Formula & Symmetry & Theory & Largest clamped film e31f [C/m²] & Largest harvesting figure [GPa] \\
\hline
Cs2Al2Si3O10 & Fdd2 & DFT-r2SCAN & 0.31 & 1.6 \\
AlPO₄ & No. 5 & DFT-r2SCAN & 0.04 & 0.06 \\
ZnBaF₄ & No. 36 & DFT-r2SCAN & 0.74 & 4.4 \\
Zn₂CaSrF₈ & No. 82 & DFT-r2SCAN & 0.23 & 0.52 \\
V₃TiO₉ & No. 9 & r2SCAN+U and HSE06 & 0.40 & 0.6 \\
HgGeSe & No. 156 & r2SCAN+rVV10 and r2SCAN & 0.73 & 4.6 \\
CaB₂N₂H₁₀ & No. 5 & r2SCAN+rVV10 and r2SCAN & 0.30 & 2.3 \\